Computed values

| Compound | Symmetry | Functional | EFG tensor eigenvalue V$_{zz}$ for Ag [×10²¹ V/m²] | EFG asymmetry parameter η at the Ag site | EFG tensor eigenvalue V$_{zz}$ for Sr [×10²¹ V/m²] | EFG asymmetry parameter η at the Sr site | Size of the Sr NMR quadrupolar coupling C$_{Q}$ [MHz] | Frequency of the uppermost Sr NQR line [MHz] |
|---|---|---|---|---|---|---|---|---|
| SrAgF$_{4}$ | C2/m | DFT-r2SCAN | -10.8 | 0.46 | 0.77 | 0.09 | 5.71 | 0.951 |